Task: estimate the r²SCAN with semicore states result for a Zn atom (bonded to 4 O at 1.90 to 2.12 Å) in amorphous GaZnO_x (Ga/Zn = 1/5) (quenched sample no. 5, free of defects) (remark: such values missed their lab check; a learned potential made the glass).
Answer: C_Q(⁶⁷Zn) 23.9 MHz

Task: estimate the LAK on r²SCAN geometries result for a Zn atom (bonded to 4 O; 2.98 Å from the defect) at an O vacancy holding two H (charge +2; as one H on metal and a hydroxyl; the missing O was bonded to 2 Ga and 1 Zn; nearest metals Ga at 1.8 Å, Ga at 1.9 Å, Zn at 3.2 Å, Ga at 3.4 Å and Ga at 3.5 Å) in amorphous GaZnO_x (Ga/Zn = 2/1) (remark: such values missed their lab check; a learned potential made the glass).
Answer: C_Q(⁶⁷Zn) 22.2 MHz

Task: estimate the DFT (r2SCAN) result for a Zn atom (neighbours O at 1.89, 1.96, 2.00 and 2.11 Å; nearest metal Zn at 3.19 Å; 2.59 Å from the defect) at interstitial H (charge +1; as a hydroxyl; nearest metals Zn at 2.4 Å, Zn at 2.6 Å, Ga at 2.6 Å, In at 2.8 Å and Ga at 2.8 Å) in amorphous mixed oxide of indium, gallium and zinc in the atomic proportions 1:1:2 (remark: such values missed their lab check; a learned potential made the glass).
Answer: C_Q(⁶⁷Zn) 22.2 MHz and electric-field-gradient (EFG) asymmetry η 0.75

Task: estimate the HSE06 on r²SCAN geometries result for a Zn atom (neighbours O at 1.91, 1.97, 2.01 and 2.05 Å; nearest metal Ga at 2.85 Å; 1.71 Å from the defect) at an O vacancy (charge +2; the missing O was bonded to 1 In, 1 Ga and 1 Zn; nearest metals Zn at 1.7 Å, Ga at 1.9 Å, In at 2.3 Å, Ga at 3.5 Å and Ga at 3.8 Å) in amorphous mixed oxide of indium, gallium and zinc in the atomic proportions 2:3:1 (remark: such values missed their lab check; a learned potential made the glass).
Answer: C_Q(⁶⁷Zn) -26.2 MHz and electric-field-gradient (EFG) asymmetry η 0.54

Task: estimate the LAK on r²SCAN geometries result for a Zn atom (bonded to 4 O; 3.28 Å from the defect) at interstitial H (charge +1; as a hydroxyl; nearest metals Zn at 2.3 Å, Zn at 2.5 Å, In at 2.7 Å, In at 2.7 Å and In at 2.7 Å) in amorphous In-Zn oxide (In:Zn = 1:2) (remark: such values missed their lab check; a learned potential made the glass).
Answer: C_Q(⁶⁷Zn) 18.0 MHz

Q: What does LAK on r²SCAN geometries give for a Zn atom (bonded to 4 O; 3.53 Å from the defect) at interstitial H (charge -1; as a hydroxyl; nearest metals Zn at 2.4 Å, Ga at 2.5 Å, Ga at 2.6 Å, Zn at 2.6 Å and Ga at 2.9 Å) in amorphous GaZnO_x (Ga/Zn = 1/1) (remark: such values missed their lab check; a learned potential made the glass; metals trap two of the electrons)?
A: The C_Q(⁶⁷Zn) is 24.7 MHz.

Task: estimate the DFT (r2SCAN) result for a Zn atom (bonded to 4 O; 2.35 Å from the defect) at an O vacancy holding two H (charge +2; as one H on metal and a hydroxyl; the missing O was bonded to 4 Zn; nearest metals Zn at 1.9 Å, Zn at 2.0 Å, Zn at 2.2 Å, Zn at 2.4 Å and Zn at 2.7 Å) in amorphous In-Zn oxide (In:Zn = 1:5) (remark: such values missed their lab check; a learned potential made the glass; the sign means little, as η is near 1).
Answer: C_Q(⁶⁷Zn) 28.5 MHz and electric-field-gradient (EFG) asymmetry η 0.93

Task: estimate the HSE06 on r²SCAN geometries result for a Zn atom (bonded to 4 O; 3.72 Å from the defect) at an O vacancy holding one H (charge -1; as H on metal; the missing O was bonded to 2 In and 1 Zn; nearest metals Zn at 1.9 Å, In at 2.1 Å, In at 2.2 Å, Zn at 2.6 Å and Zn at 2.9 Å) in amorphous InZnO_x (In/Zn = 1/3) (remark: such values missed their lab check; a learned potential made the glass; it may ionize in a larger cell; metals trap two of the electrons, and in HSE06 such forms are almost never as stable as charge +1).
Answer: C_Q(⁶⁷Zn) 19.0 MHz

Task: estimate the LAK on r²SCAN geometries result for a Zn atom (bonded to 4 O; 3.86 Å from the defect) at an O vacancy with one H 3.6 Å away (charge -1; as H on metal; the missing O was bonded to 4 Zn; the metals nearest to the vacant site are Zn at 1.6 Å, In at 1.6 Å, Zn at 1.9 Å, Zn at 3.3 Å and Zn at 3.5 Å) in amorphous In-Ga-Zn oxide (In:Ga:Zn = 1:3:6) (remark: such values missed their lab check; a learned potential made the glass; metals trap two of the electrons, and in HSE06 such forms are almost never as stable as charge +1).
Answer: C_Q(⁶⁷Zn) 27.1 MHz

Task: estimate the LAK on r²SCAN geometries result for a Zn atom (with a share of the trapped electrons; neighbours O at 1.92, 1.97 and 1.97 Å; nearest metal In at 2.80 Å; 4.25 Å from the defect) at interstitial H (charge -1; as a hydroxyl; nearest metals Zn at 2.5 Å, In at 2.7 Å, Zn at 2.7 Å, Zn at 2.8 Å and In at 3.1 Å) in amorphous mixed oxide of indium, gallium and zinc in the atomic proportions 2:1:3 (remark: such values missed their lab check; a learned potential made the glass; metals trap two of the electrons, and in HSE06 such forms are almost never as stable as charge +1; includes a lasting rearrangement of the glass).
Answer: C_Q(⁶⁷Zn) 27.5 MHz and electric-field-gradient (EFG) asymmetry η 0.41

Task: estimate the LAK on r²SCAN geometries result for a Zn atom (bonded to 4 O; 3.50 Å from the defect) (the higher in coupling of 2 such) at an O vacancy with one H 3.8 Å away (charge -1; as H on metal; the missing O was bonded to 3 Ga; the metals nearest to the vacant site are Ga at 1.4 Å, In at 2.1 Å, Zn at 2.4 Å, Ga at 3.3 Å and Ga at 3.4 Å) in amorphous In-Ga-Zn oxide (In:Ga:Zn = 1:3:2) (remark: such values missed their lab check; a learned potential made the glass; metals trap two of the electrons, and in HSE06 such forms are almost never as stable as charge +1; the sign means little, as η is near 1).
Answer: C_Q(⁶⁷Zn) 30.0 MHz

Task: estimate the DFT (r2SCAN) result for a Zn atom (bonded to 5 O; 3.82 Å from the defect) at an O vacancy holding one H (charge +1; as H on metal; the missing O was bonded to 1 Ga and 3 Zn; nearest metals Ga at 1.8 Å, Zn at 2.3 Å, Zn at 2.4 Å, Zn at 2.5 Å and Zn at 3.6 Å) in amorphous GaZnO_x (Ga/Zn = 1/2) (remark: such values missed their lab check; a learned potential made the glass).
Answer: C_Q(⁶⁷Zn) 17.5 MHz and electric-field-gradient (EFG) asymmetry η 0.72

Task: estimate the HSE06 on r²SCAN geometries result for a Zn atom (bonded to 5 O; 3.95 Å from the defect) at an O vacancy holding one H (charge -1; as H on metal; the missing O was bonded to 1 In, 1 Ga and 2 Zn; nearest metals Ga at 1.5 Å, Zn at 1.9 Å, In at 2.0 Å, Zn at 2.7 Å and Zn at 2.8 Å) in amorphous In-Ga-Zn oxide (In:Ga:Zn = 5:1:6) (remark: such values missed their lab check; a learned potential made the glass; it may ionize in a larger cell; metals trap two of the electrons, and in HSE06 such forms are almost never as stable as charge +1).
Answer: C_Q(⁶⁷Zn) 18.5 MHz

Task: estimate the HSE06 on r²SCAN geometries result for a Zn atom (bonded to 4 O; 2.55 Å from the defect) at interstitial H (charge -1; as H on metal; nearest metals Zn at 1.8 Å, Ga at 1.8 Å, Zn at 2.2 Å, Zn at 2.5 Å and Zn at 2.7 Å) in amorphous mixed oxide of indium, gallium and zinc in the atomic proportions 1:1:4 (remark: such values missed their lab check; a learned potential made the glass; usually not the lowest form at this charge; the sign means little, as η is near 1).
Answer: C_Q(⁶⁷Zn) -25.2 MHz

Q: What does DFT (r2SCAN) give for a Zn atom (bonded to 4 O; 2.97 Å from the defect) at an O vacancy holding one H (charge -1; as H on metal; the missing O was bonded to 2 In and 2 Zn; nearest metals In at 1.7 Å, In at 2.0 Å, Zn at 2.3 Å, Zn at 2.9 Å and Ga at 3.6 Å) in amorphous mixed oxide of indium, gallium and zinc in the atomic proportions 5:1:3 (remark: such values missed their lab check; a learned potential made the glass; it may ionize in a larger cell; metals trap two of the electrons, and in HSE06 such forms are almost never as stable as charge +1)?
A: The C_Q(⁶⁷Zn) is -24.6 MHz and the electric-field-gradient (EFG) asymmetry η is 0.54.